| Crystal | Symmetry | Case | Functional | Largest lasting moment of a d shell in the paramagnet [μB] | Largest instantaneous moment of a d shell [μB] |
|---|---|---|---|---|---|
| Mn3GeSn2 | P6/mmm, #191 | Sb_Sn, 1/12 substitution | PBEsol+DMFT | 2.471 | 2.943 |